Simulation summary

crystal & space group & system & lab value & theory & remark & conduction band minimum below the vacuum level [eV] \\
\hline
rock-salt CsF & Fm-3m & (110) surface, 8.4 Å film & - & DFT-PBEsol & - & 0.74 \\
ZrTiO4 & C2/m & (100) surface, 10.1 Å film & - & DFT-r2SCAN & - & 3.83 \\
In4Se3 & Pnnm & (100) surface, 12.1 Å film & - & DFT (LDA) & - & 4.36 \\
ordered InSe$_{0.75}$S$_{0.25}$ & - & sheet & - & DFT-PBE & doubtful & 4.53 \\
Ge$_2$Sc$_2$Se$_5$ & P-3m1 & sheet, 2-layer slab & - & rev-vdW-DF2 & - & 5.10 \\
wurtzite CdTe & - & (11-20) facet, film 13.8 angstroms in thickness & CdTe (zinc blende, F-43m): electron affinity 4.3 eV & DFT-r2SCAN & - & 3.81 \\
InTe & - & sheet & - & HSE03 & - & 3.75 \\
ilmenite-type ZnSnO3 & R-3 & (0001) surface, 14.3 Å film & - & WC & - & 5.09 \\